Calculated properties

(101) surface of α-cristobalite SiO2 with 4.9 Q³ silanols/nm², band of the symmetric C-H stretch of CH3 bonded to N (4 modes per cell) at the reacting site before the step O-Hf(C5H5)(NMe2)2* → O-HfH(C5H5)(NMe2)* + MeN=CH2 (earlier: HfCp(NMe2)3 binds at O-H and loses NMe2 as HNMe2), cell covering 1.6 square nanometres by PBEsol (remark: not checked against measurements) → infrared intensity I⊥ (per cell, field perpendicular to the surface plane) 40 km/mol
clean NiAl(110) slab, F atom (bonded to Al of the surface; one of 2 alike) of reacted SF6 (split into F3S (on Ni) and 3 × F (on Al)), surface coverage 1.08 nm⁻² by r²SCAN+rVV10 (remark: other products may be lower) → F–Al(surf) bond length 1.69 Å, height relative to the topmost heavy atom of the surface before adsorption 1.8 Å
alpha-Al2O3 (R-3c), C on O's site, charge -2, no free-carrier scattering, 1e20 defects/cm³, averaged over directions by PBEsol (partly with r²SCAN force constants) + T-matrix and Boltzmann transport (remark: the same calculation in r2SCAN missed its lab check on dopants that give free carriers; the defect's scattering is probably a little low; the change in the bonds probably reaches beyond the atoms calculated) → lattice thermal conductivity κL at 300 K for a boundary mean free path of 20 nm 10.9 W/m·K, lattice thermal conductivity κL at 300 K for a boundary mean free path of 100 nm 17.9 W/m·K, lattice thermal conductivity κL at 300 K for a boundary mean free path of 1000 nm 26.5 W/m·K
amorphous In-Ga-Zn oxide (In:Ga:Zn = 2:1:2), O atom (bonded to 2 In, 1 Ga and 1 Zn; 3.92 Å from the defect) at an O vacancy (charge 0; the missing O was bonded to 3 In and 1 Ga; nearest metals Ga at 1.8 Å, In at 2.0 Å, In at 2.4 Å, In at 2.5 Å and Ga at 3.5 Å) by r2SCAN (remark: not checked against measurements; a learned potential made the glass; with the core hole its sign may differ) → initial-state oxygen 1s core-electron binding energy minus its mean value in the film without defects 0.59 eV, initial-state ΔBE(O 1s) vs. the same atom without the defect 0.14 eV
a-In–Ga–Zn–O with cation ratio In:Ga:Zn = 1:1:2, Zn atom (neighbours O at 1.91, 1.94 and 2.04 Å; H at 1.68 Å; nearest metal Zn at 2.72 Å; 1.68 Å from the defect) at an O vacancy holding one H (charge +1; as H on metal; the missing O was bonded to 1 In, 1 Ga and 2 Zn; nearest metals Zn at 2.0 Å, Zn at 2.0 Å, In at 2.2 Å, Ga at 2.5 Å and Zn at 3.4 Å) by r²SCAN ΔSCF (remark: not checked against measurements; a learned potential made the glass; without the cell's charged background, about 0.2 eV higher per unit of positive charge) → zinc 2p core-level binding energy minus its mean value in the film without defects 0.47 eV
peroxide-type STH defect (q = +2) in a-InGaZnO4 (3 K/ps quench), charge +2, as a peroxide ion, with O bonded to Ga at 1.93 Å, Zn at 2.04 Å, and O bonded to Zn at 1.99 Å, In at 2.28 Å by r2SCAN (remark: a learned potential made the glass) → O–O bond distance 1.492 Å, highest harmonic frequency from a partial Hessian of the defect atoms only 848 cm-1, average Bader effective charge of the O in question -0.71 e
Rh (rhodium metal) (Fm-3m, No. 225), vacancy-trapped phosphorus, P coordinated by 12 Rh, vacancy formation energy included, P referenced to gas-phase P2 by r2SCAN (remark: not checked against measurements) → E_sol (no ZPE) -1.28 eV
gallium zinc oxide (amorphous, 1 Ga per 5 Zn), Zn atom (neighbours O at 1.88, 1.93 and 1.98 Å; H at 1.59 Å; nearest metal Ga at 2.97 Å; 1.59 Å from the defect) at interstitial H (charge 0; as H on metal; nearest metals Zn at 1.6 Å, Zn at 1.7 Å, Zn at 2.6 Å, Zn at 2.7 Å and Ga at 3.3 Å) by LAK on r²SCAN geometries (remark: a learned potential made the glass; the structure isn't a minimum in HSE06; the isotropic part lacks core polarization; this form is never the stable one in HSE06) → ⁶⁷Zn isotropic hyperfine parameter A_iso 12.1 MHz, principal ⁶⁷Zn HFCC (smallest in magnitude) 0.8 MHz, ⁶⁷Zn hyperfine principal value (intermediate in magnitude) 5.9 MHz, largest-magnitude principal value of the ⁶⁷Zn hyperfine tensor 29.4 MHz
a-In–Ga–Zn–O with cation ratio In:Ga:Zn = 4:1:1, O atom (bonded to 1 In and 2 Zn; 3.85 Å from the defect) at an O vacancy (charge +2; the missing O was bonded to 2 In and 2 Zn; nearest metals In at 2.0 Å, Zn at 2.4 Å, In at 2.7 Å, Zn at 2.8 Å and In at 3.4 Å) by r2SCAN (remark: such values missed their lab check; a learned potential made the glass; includes a lasting rearrangement of the glass) → nuclear quadrupole coupling constant C_Q of ¹⁷O 4.54 MHz, quadrupolar asymmetry parameter ηQ 0.45
SnO2 (P42/mnm) heavily doped with Cl to 1.1×10²¹ cm⁻³ (2.08% substitution of O), periodic doping, neutral dopants in a C2v configuration, cell held at the pristine r2SCAN size and shape, no spin-orbit interaction by HSE06 on r²SCAN geometries (remark: this method missed its lab check; another form is close in energy, and other methods may prefer it) → electron optical mass parallel to c for the rigid-band host at equal carrier concentration 0.338 m0, m_opt,⊥c (undoped host, RBA, matched electron concentration) 0.416 m0
bixbyite indium(III) oxide, V_In, charge -2, spin 1/2, on the In site with 6 O at a mean 2.19 Å, about C1 symmetry, nucleus: In with 6 O at 2.07 to 2.28 Å, 2.28 Å from the atom with the most spin by DD-PBE0 on HSE06 geometries (remark: this charge is never the stable one) → CQ(¹¹⁵In) -123 MHz, local spin population from Voronoi analysis -0.006 electrons
B31 nickel monosilicide, Cd_Ni by r2SCAN (remark: not checked against measurements) → defect relaxation volume 13.0 Å^3, strain derivative of the formation energy under tensile biaxial strain in the (001) plane -205 meV/%, strain derivative of the defect formation energy under uniaxial tension along [100] -47 meV/%